Simulation summary

- clean (10-10)-oriented AlN surface, surface Al atom (bonded to 3 N, and to F of the adsorbate; 0.1 Å below the adsorbate-free surface's top heavy atom) beside intact adsorbed SF6, coverage 1.08 × 10¹⁴ cm⁻²: HSE06 ΔSCF on r2SCAN+rVV10 geometries (remark: its lab check passed, but had no case like this; at best metastable, as a reacted form is lower) ΔBE(Al 2p3/2) vs. the substrate peak 0.98 eV
- one Cu atom on free-standing pristine monolayer 1H-MoS2, at 2% biaxial tension: HSE06+rVV10 on r2SCAN+rVV10 geometries (remark: the same calculation in r2SCAN+rVV10 missed its lab check) binding energy at the global-minimum site with respect to the free atom, positive if bound 1.63 eV, ETS − E_free atom for penetration through the sheet 1.63 eV
- formation of SiCl3 and H2 from SiHCl3 and a free H atom via gas-phase abstraction: ωB97M-V//ωB97X-D3(BJ) (remark: this method missed its lab check on activation energies) H(TS) − H(separated reactants) at 298 K on the doublet (S = 1/2) surface 14.4 kJ mol⁻¹
- an extra Pb atom in amorphous InGaZnO4, charge +4, Fermi level at mid-gap, mean over cells' lowest sites: PBEsol on r2SCAN geometries (remark: not checked against measurements; a learned potential made the glass) heat of solution relative to bulk Pb -0.77 eV, solution energy referenced to the isolated Pb atom -4.12 eV
- methylated amorphous SiO2 (a model of SiOCH), with 2.8 Si-CH3 and 1.4 OH per nm², reaction OH* + iPrOH → OiPr* + H2O (iPrOH = isopropanol), 1.45 nm² cell, gas at 10 Pa: transition-state theory on HSE06-D3(BJ)//r2SCAN+rVV10 (remark: r2SCAN+rVV10 missed its lab check on sticking probabilities; one patch of a glass that a learned potential made; the slab may have a lower form) Arrhenius activation energy of the reaction from the adsorbed state at 250 °C 1.35 eV, log10 of the forward rate constant from the adsorbed state (s⁻¹) at 250 °C -1.5, log10(k_rev/s⁻¹) at 250 °C 0.2, log10 of the fraction of impinging molecules that react at 250 °C -11.4
- 4H-SiC (P63mc), F on C's site next to Ga on Si's site, 4H polytype, charge 0, Cs symmetry, local vibrational mode: the only one, mainly a stretch of Si-F, in a phonon gap: DFT (r2SCAN) (remark: its lab check passed, but had no case like this) harmonic frequency shift on substituting ³⁰Si for ²⁸Si at a neighboring site 1.65 Å from the defect F atom -7.5 cm-1
- beta-Si3N4 (P63/m), Os_Si, global-minimum configuration found for each charge state: DD-r2SCAN (remark: not checked against measurements) defect relaxation volume in charge state -1 at EF = E_VBM 7.9 Å³, Ω_rel for q = -1 with EF at the conduction-band minimum 5.6 Å³
- amorphous InGaZnO_x (In/Ga/Zn molar ratio 3/1/1), O atom (bonded to 2 In and 2 Ga at 1.93 to 2.27 Å), quenched sample no. 1, free of defects: r2SCAN with semicore states (remark: such values missed their lab check; a learned potential made the glass) electric quadrupole coupling constant C_Q of the O-17 nucleus 2.62 MHz
- Ti (P63/mmc), randomly distributed B interstitials, 6.2 defects per 100 lattice sites: r2SCAN on PBEsol geometries electronic density of states at the Fermi energy, N(EF) 0.88 states/(eV atom)
- decomposition of chemisorbed or physisorbed CHNH to surface-bound CNH and H on Al/Sc-terminated Al3Sc(111): RPBE//rev-vdW-DF2 forward barrier Ea,fwd, referenced to the adsorbed reactant 1.65 eV
- amorphous indium-gallium oxide (1:5 In:Ga), O atom (bonded to 1 In and 3 Ga at 1.88 to 2.13 Å), quenched sample no. 1, free of defects: LAK on r2SCAN geometries (remark: such values missed their lab check; a learned potential made the glass) electric quadrupole coupling constant C_Q of the O-17 nucleus -1.32 MHz
- clean AlAs(110), band of the bend of AsH bonded to Al and C (the higher in wavenumber of 2 such; one mode per cell) at the reacting site after the step AsH2C(CH3)3(g) → AsHC(CH3)3* + H* (at two bonded surface atoms (bare Al and bare As)), cell area 1.4 nm²: r2SCAN+rVV10 (remark: the product may have lower forms) harmonic normal-mode frequency 729 cm-1, harmonic wavenumber ν̃ of the deuterated analogue (D instead of H) 527 cm-1